First-principles data

bare ruthenium(0001), reaction Ru(C6H6)(chd) → Ru(chd)* + C6H6* (Ru(C6H6)(chd) = (benzene)(1,3-cyclohexadiene)ruthenium) at a full inhibitor layer of acetic acid (bound by AcOH → C2H3O2* + ½ H2; 7.6 per nm²), less one molecule per cell,, supercell area 1.57 nm², p_gas = 10 Pa / transition-state theory on rev-vdW-DF2//r²SCAN+rVV10 (remark: not checked against measurements; a structure isn't fully relaxed; a surface atom is drawn up, over an unknown barrier; from a constrained structure, not a true saddle; its electronic state is in doubt; the final products' energy is unknown; with estimated vibrations) / log10(r_net / s⁻¹) per site at 150 °C, competing reactions neglected -81.1 / log10(r_net / s⁻¹) per site at 250 °C, competing reactions neglected -66.0 / log10(r_net / s⁻¹) per site at 350 °C, competing reactions neglected -55.8
amorphous InGaZnO4, O atom (bonded to 2 In and 2 Ga at 1.88 to 2.38 Å), pristine, quenched model 6 / r²SCAN (remark: such values missed their lab check; a learned potential made the glass) / electric quadrupole coupling constant C_Q of the O-17 nucleus -3.30 MHz / η (EFG) 0.62
monoclinic HfO2 (space group P2_1/c), Au incorporated on the Hf sublattice, in the q = -3 charge state / r²SCAN / O Bader charge (one atom, 2.0 Å from the defect center) -1.16 e / O Bader charge (one atom, 2.2 Å from the defect center) -1.14 e / O Bader charge (one atom, 2.4 Å from the defect center) -1.29 e / O Bader charge (one atom, 2.5 Å from the defect center) -1.23 e / average net Bader charge of 2 oxygen atoms at a distance of 2.8 Å from the defect centre -1.29 e / O Bader charge (one atom, 2.9 Å from the defect center) -1.31 e
amorphous Al2O3 with 7.2 OH per nm², reaction PhPO3H2 → C6H6O3P* + H* (by O-H scission; PhPO3H2 = phenylphosphonic acid), 1.11 nm² cell / ωB97M-V//r²SCAN+rVV10 (remark: r2SCAN+rVV10 missed its lab check on barriers; a lower path may exist; includes a surface proton's move; one patch of a glass that a learned potential made; other bonds change too; the slab has a lower form) / activation energy E_a referenced to the adsorbed state 0.80 eV
Si(001)-(2×1) slab with the remaining surface sites passivated by hydrogen, band of the antisymmetric Ge-H stretch of GeH3 bonded to Ge (4 modes per cell) at the reacting site after the step Ge2H6(g) → GeH3* + GeH3* (at neighbouring atoms of two dimers in one row (bare Ge and bare Ge)), simulation cell of 2.4 nm² / rev-vdW-DF2 (remark: the product may have lower forms) / average interatomic distance in the bonds that stretch 1.542 angstrom
pair of neutral Ni and Hf atoms in vacuum, lowest state found, impact parameter b = 0, vs. E_cm / scalar-relativistic ωB97M-V (remark: not checked against measurements; lacks spin-orbit coupling, which matters here) / closest-approach distance at 1 eV 1.729 angstrom / closest-approach distance at 3 eV 1.635 angstrom / closest-approach distance at 10 eV 1.468 angstrom / closest-approach distance at 30 eV 1.278 angstrom / closest-approach distance at 100 eV 1.051 angstrom
TaSi2 (space group P6222), interstitial Si / PBEsol + defect scattering theory (remark: not checked against measurements) / direction-averaged residual resistivity per atomic percent in the dilute limit 50.3 μΩ cm per at.%
surface reaction Al(CH3CH(CH2)CH3)2I(ads) → Al(CH3CH(CH2)CH3)2(ads) + I(ads) on θ-CuAl2(001) with Al termination / r²SCAN+rVV10//rev-vdW-DF2 (remark: the same calculation in rev-vdW-DF2 missed its lab check) / activation barrier relative to the adsorbed reactant 0.26 eV / transition-state level on the energy profile, with the gas-phase reactant as zero -1.46 eV
Pt2 cluster adsorbed on the bare TiN(111) surface with Ti termination, most stable cluster geometry obtained, surface reaction not included / PBEsol (remark: the same calculation in r2SCAN+rVV10 missed its lab check; includes a change of the slab's own moment; the program warned about an electronic state; the slab's magnetism may be an artefact) / average binding energy per atom of the supported cluster, free-atom reference (positive = bound) 7.43 eV
Mo((CH3)3CN) adsorbed on Mo(110) / optB88-vdW//rev-vdW-DF2 (remark: the same calculation in rev-vdW-DF2 missed its lab check; a bond is so stretched that an adsorbate may be little more than its pieces; a ligand is bound by another atom than usual) / formation energy relative to Mo(s), CH4(g), NH3(g) and H2(g) 1.74 eV
TiO2 (anatase), epitaxial (001) film at -3% misfit strain, I41/amd symmetry, undistorted anatase axes with a ≤ b, single-domain state at 0 K, strain held fixed / PBEsol (remark: the same calculation in r2SCAN+rVV10 missed its lab check) / orientationally averaged static dielectric constant 33.5 / through-thickness static relative permittivity 28.2 / a-axis static dielectric constant 36.2 / total (electronic + ionic) dielectric constant along b 36.2 / total (ionic + electronic) dielectric constant in the c direction 28.2
a-In–Ga–Zn–O with cation ratio In:Ga:Zn = 3:1:2, O atom (bonded to 1 In, 1 Ga and 1 Zn; 3.33 Å from the defect) at interstitial H (charge -1; as H on metal; nearest metals Zn at 1.7 Å, In at 2.0 Å, Ga at 2.9 Å, Zn at 2.9 Å and Zn at 3.2 Å) / HSE06 on r²SCAN geometries (remark: such values missed their lab check; a learned potential made the glass; usually not the lowest form at this charge) / electric quadrupole coupling constant C_Q of the O-17 nucleus 5.61 MHz
NbP (space group I41md), free-standing 0.42 nm diameter [110] nanowire, 4 atoms per repeat, as Nb2P2 / r²SCAN (remark: the relaxation wasn't fully converged; magnetic here, unlike the bulk, perhaps spuriously) / max. site magnetic moment 1.16 Bohr magnetons / algebraically smallest magnetic moment on any atom (largest moment defined as positive) -0.74 Bohr magnetons / sum of local magnetic moments per 4-atom cell 0.41 Bohr magnetons
the gas-phase dissociative ionization e⁻ + Co(CO)(NO)(SMe2) → Co(NO)(SMe2) + CO⁺ + 2 e⁻ / r²SCAN-D4//ωB97X-D3(BJ) (remark: not checked against measurements) / minimum energy thermochemically required for the reaction at 0 K 16.01 eV
a-Ga-Zn-O (cation ratio Ga:Zn = 5:1), Ga atom (neighbours O at 1.84, 1.86 and 1.97 Å; nearest metal Zn at 3.02 Å; 1.81 Å from the defect) with the most spin in its sphere at an O vacancy (charge +1; the missing O was bonded to 2 Ga and 1 Zn; nearest metals Ga at 1.8 Å, Zn at 2.0 Å, Ga at 2.7 Å, Ga at 3.2 Å and Ga at 3.7 Å) / HSE06 on r²SCAN geometries (remark: a learned potential made the glass; this form is never the stable one in HSE06) / s-orbital spin population in the atom's PAW sphere 0.137 electrons / p-electron spin moment of the atom within its PAW sphere 0.110 electrons / local d spin magnetization in the PAW sphere 0.005 electrons
H/Ge(001)-(2×1), H-covered everywhere but the reaction site, reaction Ge2H6(g) → GeH3* + GeH3* (dissociative adsorption; GeH3 goes to the Ge atom and GeH3 to the Si atom) at the two atoms of one dimer (bare Ge and bare Si), surface supercell of 2.56 nm² / transition-state theory on HSE06-D3(BJ)//r²SCAN+rVV10 with a ωB97M-V cluster correction (remark: r2SCAN+rVV10 missed its lab check on barriers) / decadic logarithm of the rate per available site in 1/s, from the gas phase over the barrier, at 1 Torr and 300 °C -1.6 / decadic logarithm of the rate per available site in 1/s, from the gas phase over the barrier, at 1 Torr and 400 °C -1.2 / decadic logarithm of the rate per available site in 1/s, from the gas phase over the barrier, at 1 Torr and 500 °C -0.8 / log10[k(300 °C)/s⁻¹], starting from the adsorbed state 3.8 / log10[k(400 °C)/s⁻¹], starting from the adsorbed state 5.0 / log10[k(500 °C)/s⁻¹], starting from the adsorbed state 6.0